| Formula | Symmetry | Functional | Result |
|---|---|---|---|
| intermetallic ScHf₃Ti₂ | No. 189 | r²SCAN | states at the Fermi level per eV per atom of its element (Sc 3d) 0.31; states at the Fermi level per eV per atom of its element (Hf 5d) 0.60; states at the Fermi level per eV per atom of its element (Ti 3d) 0.63 |
| intermetallic V₂Ni₂Rh | No. 12 | r²SCAN | states at the Fermi level per eV per atom of its element (V 3d) 0.96; states at the Fermi level per eV per atom of its element (Ni 3d) 0.52; states at the Fermi level per eV per atom of its element (Rh 4d) 0.46 |
| intermetallic Ba₂Pt₄ZnSn₃ | No. 115 | r²SCAN | states at the Fermi level per eV per atom of its element (Ba 5d) 0.58; states at the Fermi level per eV per atom of its element (Pt 5d) 0.30; states at the Fermi level per eV per atom of its element (Zn 3d) 0.008; states at the Fermi level per eV per atom of its element (Sn 5s) 0.049; states at the Fermi level per eV per atom of its element (Sn 5p) 0.68 |
| calcium gallium antimonide Ca₆Ga₂Sb | No. 71 | r²SCAN | states at the Fermi level per eV per atom of its element (Ca 3d) 0.37; states at the Fermi level per eV per atom of its element (Ga 4s) 0.026; states at the Fermi level per eV per atom of its element (Ga 4p) 0.53; states at the Fermi level per eV per atom of its element (Sb 5s) 0.016; states at the Fermi level per eV per atom of its element (Sb 5p) 0.14 |
| TaPt8Ga2 | C2/m | r²SCAN | states at the Fermi level per eV per atom of its element (Ta 5d) 0.60; states at the Fermi level per eV per atom of its element (Pt 5d) 0.67; states at the Fermi level per eV per atom of its element (Ga 4s) 0.091; states at the Fermi level per eV per atom of its element (Ga 4p) 0.27 |
| vanadium nickel arsenide V₂Ni₈As | No. 12 | r²SCAN | states at the Fermi level per eV per atom of its element (V 3d) 1.28; states at the Fermi level per eV per atom of its element (Ni 3d) 0.77; states at the Fermi level per eV per atom of its element (As 4s) 0.059; states at the Fermi level per eV per atom of its element (As 4p) 0.31 |
| intermetallic Zr₃Zn₅ | No. 38 | r²SCAN | states at the Fermi level per eV per atom of its element (Zr 4d) 0.96; states at the Fermi level per eV per atom of its element (Zn 3d) 0.012 |
| copper zinc germanide Cu₁₅Zn₄Ge | No. 123 | r²SCAN | states at the Fermi level per eV per atom of its element (Cu 3d) 0.10; states at the Fermi level per eV per atom of its element (Zn 3d) 0.007; states at the Fermi level per eV per atom of its element (Ge 4s) 0.079; states at the Fermi level per eV per atom of its element (Ge 4p) 0.54 |
| intermetallic La₂Sn₃Bi₃ | No. 47 | r2SCAN+rVV10 | states at the Fermi level per eV per atom of its element (La 5d) 0.55; states at the Fermi level per eV per atom of its element (La 4f) 0.24; states at the Fermi level per eV per atom of its element (Sn 5s) 0.097; states at the Fermi level per eV per atom of its element (Sn 5p) 0.62; states at the Fermi level per eV per atom of its element (Bi 6s) 0.053; states at the Fermi level per eV per atom of its element (Bi 6p) 0.51 |
| hafnium titanium indium boride Hf₂TiInB | No. 123 | r²SCAN | states at the Fermi level per eV per atom of its element (Hf 5d) 0.17; states at the Fermi level per eV per atom of its element (Ti 3d) 0.35; states at the Fermi level per eV per atom of its element (In 5s) 0.00; states at the Fermi level per eV per atom of its element (In 5p) 0.009; states at the Fermi level per eV per atom of its element (B 2p) 0.023 |
| intermetallic BaCuZnGa₂ | No. 119 | r²SCAN | states at the Fermi level per eV per atom of its element (Ba 5d) 0.80; states at the Fermi level per eV per atom of its element (Cu 3d) 0.14; states at the Fermi level per eV per atom of its element (Zn 3d) 0.016; states at the Fermi level per eV per atom of its element (Ga 4s) 0.053; states at the Fermi level per eV per atom of its element (Ga 4p) 0.83 |
| cerium bismuth nitride Ce₂BiN | No. 129 | r2SCAN+rVV10 | states at the Fermi level per eV per atom of its element (Ce 5d) 0.10; states at the Fermi level per eV per atom of its element (Ce 4f) 1.08; states at the Fermi level per eV per atom of its element (Bi 6s) 0.001; states at the Fermi level per eV per atom of its element (Bi 6p) 0.027; states at the Fermi level per eV per atom of its element (N 2p) 0.011 |
| intermetallic NbNi₄Al | No. 12 | r²SCAN | states at the Fermi level per eV per atom of its element (Nb 4d) 1.00; states at the Fermi level per eV per atom of its element (Ni 3d) 0.68; states at the Fermi level per eV per atom of its element (Al 3p) 0.35 |
| IrOCl₃ | No. 136 | r2SCAN+rVV10 | states at the Fermi level per eV per atom of its element (Ir 5d) 0.84; states at the Fermi level per eV per atom of its element (O 2p) 0.38; states at the Fermi level per eV per atom of its element (Cl 3p) 0.41 |
| intermetallic Nb₆RhPd | No. 200 | r²SCAN | states at the Fermi level per eV per atom of its element (Nb 4d) 0.85; states at the Fermi level per eV per atom of its element (Rh 4d) 0.43; states at the Fermi level per eV per atom of its element (Pd 4d) 0.60 |
| strontium silver gallium germanide SrAgGaGe₂ | No. 119 | r²SCAN | states at the Fermi level per eV per atom of its element (Sr 4d) 0.13; states at the Fermi level per eV per atom of its element (Ag 4d) 0.042; states at the Fermi level per eV per atom of its element (Ga 4s) 0.094; states at the Fermi level per eV per atom of its element (Ga 4p) 0.11; states at the Fermi level per eV per atom of its element (Ge 4s) 0.029; states at the Fermi level per eV per atom of its element (Ge 4p) 0.19 |
| Zr3Ti3NiSb2 | P-62m | r²SCAN | states at the Fermi level per eV per atom of its element (Zr 4d) 0.67; states at the Fermi level per eV per atom of its element (Ti 3d) 0.72; states at the Fermi level per eV per atom of its element (Ni 3d) 0.38; states at the Fermi level per eV per atom of its element (Sb 5s) 0.005; states at the Fermi level per eV per atom of its element (Sb 5p) 0.044 |
| intermetallic Ba₆ZnIn₅ | No. 65 | r²SCAN | states at the Fermi level per eV per atom of its element (Ba 5d) 0.60; states at the Fermi level per eV per atom of its element (Zn 3d) 0.004; states at the Fermi level per eV per atom of its element (In 5s) 0.047; states at the Fermi level per eV per atom of its element (In 5p) 0.96 |
| intermetallic TaAu₄Zn₅ | No. 123 | r²SCAN | states at the Fermi level per eV per atom of its element (Ta 5d) 0.77; states at the Fermi level per eV per atom of its element (Au 5d) 0.062; states at the Fermi level per eV per atom of its element (Zn 3d) 0.007 |
| intermetallic Ba₆InAl | No. 139 | r²SCAN | states at the Fermi level per eV per atom of its element (Ba 5d) 0.60; states at the Fermi level per eV per atom of its element (In 5s) 0.040; states at the Fermi level per eV per atom of its element (In 5p) 0.56; states at the Fermi level per eV per atom of its element (Al 3p) 0.58 |
| magnesium iridium aluminum boride Mg₂Ir₅AlB₂ | No. 127 | r²SCAN | states at the Fermi level per eV per atom of its element (Ir 5d) 0.28; states at the Fermi level per eV per atom of its element (Al 3p) 0.21; states at the Fermi level per eV per atom of its element (B 2p) 0.17 |
| intermetallic Ca₂Ga₃ | No. 43 | r²SCAN | states at the Fermi level per eV per atom of its element (Ca 3d) 0.32; states at the Fermi level per eV per atom of its element (Ga 4s) 0.031; states at the Fermi level per eV per atom of its element (Ga 4p) 0.33 |
| La4IrPtAg2 | P2/m | r²SCAN | states at the Fermi level per eV per atom of its element (La 5d) 0.85; states at the Fermi level per eV per atom of its element (La 4f) 0.099; states at the Fermi level per eV per atom of its element (Ir 5d) 0.083; states at the Fermi level per eV per atom of its element (Pt 5d) 0.058; states at the Fermi level per eV per atom of its element (Ag 4d) 0.025 |
| Ag4MgF7 | C2/m | r²SCAN | states at the Fermi level per eV per atom of its element (Ag 4d) 0.76; states at the Fermi level per eV per atom of its element (F 2p) 0.19 |
| intermetallic Nb₃FeRu₂ | No. 65 | r²SCAN | states at the Fermi level per eV per atom of its element (Nb 4d) 0.60; states at the Fermi level per eV per atom of its element (Fe 3d) 0.29; states at the Fermi level per eV per atom of its element (Ru 4d) 0.42 |
| intermetallic Ca₈IrBi₂ | No. 12 | r²SCAN | states at the Fermi level per eV per atom of its element (Ca 3d) 0.33; states at the Fermi level per eV per atom of its element (Ir 5d) 0.14; states at the Fermi level per eV per atom of its element (Bi 6s) 0.008; states at the Fermi level per eV per atom of its element (Bi 6p) 0.14 |
| intermetallic Hf₃ZrAl₈ | No. 156 | r²SCAN | states at the Fermi level per eV per atom of its element (Hf 5d) 0.63; states at the Fermi level per eV per atom of its element (Zr 4d) 0.71; states at the Fermi level per eV per atom of its element (Al 3p) 0.047 |
| intermetallic SrPtSn | No. 189 | r²SCAN | states at the Fermi level per eV per atom of its element (Sr 4d) 0.36; states at the Fermi level per eV per atom of its element (Pt 5d) 0.22; states at the Fermi level per eV per atom of its element (Sn 5s) 0.024; states at the Fermi level per eV per atom of its element (Sn 5p) 0.52 |
| intermetallic Ti₂Rh₃Ir₃ | No. 47 | r²SCAN | states at the Fermi level per eV per atom of its element (Ti 3d) 0.50; states at the Fermi level per eV per atom of its element (Rh 4d) 0.58; states at the Fermi level per eV per atom of its element (Ir 5d) 0.65 |
| scandium ruthenium gallium boride Sc₂Ru₅GaB₂ | No. 127 | r²SCAN | states at the Fermi level per eV per atom of its element (Sc 3d) 0.38; states at the Fermi level per eV per atom of its element (Ru 4d) 1.16; states at the Fermi level per eV per atom of its element (Ga 4s) 0.013; states at the Fermi level per eV per atom of its element (Ga 4p) 0.24; states at the Fermi level per eV per atom of its element (B 2p) 0.19 |
| calcium yttrium scandium selenide CaYSc₂Se₄ | No. 10 | r²SCAN | states at the Fermi level per eV per atom of its element (Ca 3d) 0.27; states at the Fermi level per eV per atom of its element (Y 4d) 0.73; states at the Fermi level per eV per atom of its element (Sc 3d) 1.37; states at the Fermi level per eV per atom of its element (Se 4p) 0.061 |
| intermetallic Hf₄ZnGa₁₀Al | No. 99 | r²SCAN | states at the Fermi level per eV per atom of its element (Hf 5d) 0.42; states at the Fermi level per eV per atom of its element (Zn 3d) 0.010; states at the Fermi level per eV per atom of its element (Ga 4s) 0.035; states at the Fermi level per eV per atom of its element (Ga 4p) 0.11; states at the Fermi level per eV per atom of its element (Al 3p) 0.092 |